Simulation summary

One CH4 molecule in P2O5-SiO2 glass with an atomic ratio Si:P of 8:1 (model composition Si32P4O74) (TS geometry, bottleneck site of one supercell, within a ring formed by 9 Si, 1 P and 10 O atoms, centred 2.12 Å from the closest atom of the undistorted network, shortest contact H···O = 2.07 Å) was studied in r²SCAN+rVV10 (remark: the glass is a bond-switching model), where its harmonic wavenumber of the guest with the glass held still (13th highest mode) equals 220 cm-1 and its harmonic wavenumber of the guest with the glass held still (14th highest mode) equals 210 cm-1.

Within GGA-PBEsol, Ge-doped monoclinic ZrO2 (P21/c) with 6.25% of cation sites substituted (ε_xx = ε_yy = -1% referred to the polar phase's (001) plane, this phase's own lowest-energy orientation, one SQS realization, Zr30Ge2O64) (remark: not checked against measurements) is found to have a mean static permittivity (at fixed strain) of 20.4, a static permittivity normal to the film (at fixed strain, with its long axis along the film's normal and its twofold axis in the film's plane) of 17.0, a mean optical permittivity of 5.31, a lowest principal static permittivity (at fixed strain) of 16.9, a middle principal static permittivity (at fixed strain) of 21.8 and a highest principal static permittivity (at fixed strain) of 22.5.

A silicon vacancy defect (Vac_Si) in disilicon dinitride oxide (Cmc21, orthorhombic) (spin-1/2 center with charge -1 and roughly C1 symmetry) was studied in HSE06 (remark: this charge is never the stable one), where its net spin on all the N atoms equals 0.89 electrons, its net spin on all the O atoms equals 0.09 electrons and its net spin on all the Si atoms equals 0.01 electrons.

Ge (Fd-3m) (under a constant hydrostatic tension of 2 GPa, in tension along [100], other stresses relaxed, stress and strain counted from the hydrostatic state) was studied in r²SCAN, where its strain enthalpy (at 15% tensile strain) equals 149.0 meV/atom, its strain enthalpy (at 17.5% tensile strain) equals 196.2 meV/atom, its strain enthalpy (at 20% tensile strain) equals 247.0 meV/atom, its strain enthalpy (at 22.5% tensile strain) equals 300.8 meV/atom, its strain enthalpy (at 25% tensile strain) equals 356.7 meV/atom and its strain enthalpy (at 27.5% tensile strain) equals 413.6 meV/atom.

Within ωB97M-V/C-PCM//B3LYP-D4, Si–O bond cleavage in Si(OH)3-OSi(OH)3 (a cluster model of SiO2) by aqueous F⁻ in the presence of NH4⁺ (associative route in 1 M pre-associated etchant with 3 extra explicit solvent waters) (remark: this method missed its lab check; the change with temperature is unreliable) is found to have a log10 of the Eyring rate per bond in s⁻¹ (80 °C, 1 mol/L of preassociated etchant) of 4.3.

the gas-phase ion-pair formation e⁻ + BrCN → CBr⁻ + N⁺ + e⁻ (parent molecule: cyanogen bromide) was studied in CCSD(T)//ωB97X-D3(BJ) (remark: not checked against measurements), where its thermochemical threshold energy at 0 K equals 20.98 eV.

The ledge along [1-210] characteristic of vicinal planes tilted towards (10-10) from the (10-11) face of ruthenium (P63/mmc, hexagonal) ((40-43) vicinal slab, no reconstruction, step height 1 layer, terrace width 18.2 Å, short first interlayer spacing on the terrace, lowest-energy step-edge termination (PBEsol), minimum coordination number 8 at Ru) was studied in LDA on rescaled PBEsol geometries (remark: the same calculation in r2SCAN+rVV10 missed its lab check; depends on the convention for the terraces' area, here their perpendicular projection), where its step formation energy per period equals 308 meV and its step formation energy per length equals 115.1 meV/Å.

Within scalar-relativistic r²SCAN, the Na + Cr system (two neutral atoms in free space) (lowest of the calculated electronic states) is found to have a highest occupied orbital energy (1.6 Å apart) of -3.86 eV, a highest occupied orbital energy (1.8 Å apart) of -3.67 eV, a highest occupied orbital energy (2 Å apart) of -3.57 eV, a highest occupied orbital energy (2.2 Å apart) of -3.51 eV, a highest occupied orbital energy (2.4 Å apart) of -3.47 eV and a highest occupied orbital energy (2.6 Å apart) of -3.45 eV.

A substitutional aluminum impurity at the zinc site (Al_Zn) in wurtzite zinc oxide (defect charge +1, concentration 1e20 cm⁻³, carrier-phonon scattering not included) was studied in r²SCAN + T-matrix and Boltzmann transport (remark: this method missed its lab check on dopants that give free carriers; the defect's scattering is probably a little low), where its lattice thermal conductivity at 300 K (perpendicular to c) equals 38.5 W/(m K) and its lattice thermal conductivity at 300 K (along c) equals 42.4 W/(m K).

Within harmonic transition-state theory on r²SCAN+rVV10//rev-vdW-DF2, the dissociation of adsorbed Mo(NH)Cl3 into adsorbed MoNCl3 and H on Mo/N-terminated β-Mo2N(001) (remark: the same calculation in rev-vdW-DF2 missed its lab check on barriers; the program warned about an electronic state) is found to have a log10 of the forward rate constant in s⁻¹ (200 °C) of 3.1, a log10 of the forward rate constant in s⁻¹ (300 °C) of 4.9 and a log10 of the forward rate constant in s⁻¹ (400 °C) of 6.1.

Within r²SCAN, a Zn atom (bonded to 4 O; 3.60 Å from the defect) at an O vacancy (charge +2; the missing O was bonded to 1 In and 2 Ga; nearest metals Ga at 1.9 Å, Ga at 2.0 Å, In at 2.4 Å, Ga at 3.3 Å and Ga at 3.5 Å) in amorphous InGaZnO4 of low density (4.75 g/cm³) (remark: such values missed their lab check; a learned potential made the glass; the sign means little, as η is near 1) is found to have a quadrupole coupling C_Q of ⁶⁷Zn of -26.2 MHz and a field-gradient asymmetry η of 0.95.

Within DLPNO-CCSD(T)/CBS//B3LYP-D4 plus ωB97M-V/SMD solvation, the aqueous reaction with reactants Si(NH2)3(NHSiH3) and H2O and products NH3 and Si(OH)(NH2)2(NHSiH3) (un-ionized molecules at 1 M in pure water, without explicit solvation) (remark: checked against only a few measurements) is found to have a Gibbs energy of reaction at 25 °C of -50.2 kJ/mol.